DFT results

| Crystal | Symmetry | Case | Theory | Calculated bandgap [eV] |
|---|---|---|---|---|
| chromium nickel selenide CrNiSe2 | #164 | under uniaxial strain of -0.8% in the [1-100] direction | HSEsol | 0.00 |